r²SCAN on r²SCAN+rVV10 geometries run on bare W(110) slab, surface W atom (bonded to 10 W, and to N of the adsorbate; 0.1 Å above the adsorbate-free surface's top heavy atom; one of 2 alike) beside intact adsorbed N2H4, at a coverage of 0.88/nm² finished: Bader charge of W (ground state) = 0.17 e, Bader charge of W (with the core hole, counting its charge) = -0.41 e
DFT (r2SCAN) run on 2H-WS2, H at an interstitial site (H_i), 2H polytype, at the measured lattice, charge -1, atom: W with 6 S at 2.37 to 2.71 Å, 4.2 Å from the defect finished: Bader charge of W (ground state) = 1.25 e, change in the Bader charge of W (from the perfect crystal) = -0.11 e